Simulation summary

We ran r²SCAN on Sr6Nb2O11 in P1 and found that its E$_f$ is -3.15 eV/atom.
When O vacancy in Au2O3 in Fdd2 (site 8a at 0 0 0.06, in equilibrium with the phases into which the crystal would decompose) is calculated with r2SCAN with HSE06 band edges, the energy of formation for net charge 0 with the electron chemical potential at the VBM is 0.61 eV, the energy of formation for net charge -1 with the electron chemical potential at the VBM is 2.56 eV and the energy of formation for net charge -2 with the electron chemical potential at the VBM is 5.96 eV.
We ran r2SCAN+U on a chemically disordered alloy of ZnVRhO$_4$ in I4$_1$/amd and found that its E$_f$ is -1.79 eV/atom.
We ran r²SCAN on the (10-12) surface of Pb5(PO4)3Cl in P63/m (ending in O (out of Pb2O) over O (out of Pb2O2), O, half a plane of Pb2P2O2, Pb2O (out of Pb2O2), 2 Pb (out of Pb2O) and O) and found that its outward relaxation of surface O atoms relative to the slab center is -0.12 Å.
We ran r²SCAN on RuRb$_2$O$_4$(101) in Pnma (terminated by 2 O, with Rb beneath) and found that its occupied surface-state energy referenced to the valence band top is 0.55 eV, its unoccupied surface-state position below the conduction band edge is 0.24 eV and its direction-averaged surface stress (tensile positive) is 0.1 N/m.
We ran r²SCAN on scheelite VGdO$_4$(110) (terminated by a half layer of O, with a half layer of O and GdV beneath) and found that its outward relaxation of surface O atoms relative to the slab center is -0.20 Å.
We ran r²SCAN on CsCl-type AuEr(110) (AuEr-terminated, with AuEr beneath) and found that its direction-averaged surface stress (tensile positive) is 1.7 N/m.
We ran r2SCAN with HSE06 band edges on an Al antisite on the Cu site in delafossite AlCuO$_2$ in R$\bar{3}$m (growth conditions giving the lowest defect formation energy) and found that its energy of formation for net charge +2 with the electron chemical potential at the VBM is 2.60 eV, its energy of formation for net charge +1 with the electron chemical potential at the VBM is 3.67 eV, its energy of formation for net charge 0 with the electron chemical potential at the VBM is 5.49 eV, its energy of formation for net charge -1 with the electron chemical potential at the VBM is 8.55 eV and its energy of formation for net charge -2 with the electron chemical potential at the VBM is 12.12 eV.
We ran r2SCAN+U on a neutral O vacancy in CaMoO3 in Pnma (site 8d at 0.21 0.55 0.69, O-rich) and found that its Δμ$_{tot}$ is 0.0 μB.
When Sn$_2$BaO$_3$(010) in C2/c (Ba-terminated, with O beneath, from the bulk band edges) is calculated with HSE, the electron affinity is 0.41 eV.
We ran r²SCAN on a neutral vacant In site in ordered In$_{0.125}$Ga$_{0.875}$N in Cm (In-rich chemical potentials) and found that its unrelaxed E$_{form}$ is 6.09 eV and its Δμ$_{tot}$ is 3 μB.
We ran r2SCAN+rVV10 with HSE06 band edges on interstitial S in Cs3AsS4 in Pnma (in the growth that favours it most) and found that its defect formation energy with E$_F$ halfway between the VBM and CBM is 0.25 eV.
When interstitial N in zincite (ZnO) (growth conditions giving the lowest defect formation energy) is calculated with r2SCAN with HSE06 band edges (remark: further charges may be stable), the energy of formation for net charge +3 with the electron chemical potential at the VBM is 3.12 eV, the energy of formation for net charge +2 with the electron chemical potential at the VBM is 3.67 eV, the energy of formation for net charge +1 with the electron chemical potential at the VBM is 3.38 eV, the energy of formation for net charge 0 with the electron chemical potential at the VBM is 5.34 eV and the energy of formation for net charge -1 with the electron chemical potential at the VBM is 8.61 eV.
We ran r²SCAN on Zr$_8$C$_2$N(100) in C2/m (Zr-terminated, with Zr$_3$C beneath) and found that its outward relaxation of surface Zr atoms relative to the slab center is -0.07 Å.
We ran r²SCAN on the (10-10) surface of TiMn2 in P63/mmc (ending in Mn over 2 Ti) and found that its local magnetic moment of the topmost Mn atoms is 3.96 μB and its local magnetic moment of the topmost Ti atoms is 0.89 μB.
We ran HSE on C substituting for O adjacent to interstitial H in bixbyite In$_2$O$_3$ in Ia$\bar{3}$ (remark: the host may rearrange around C_O–H_i(+3)) and found that its (3+/1+) CTL above the VBM is 2.24 eV and its (3+/1+) CTL below the CBM is 0.36 eV.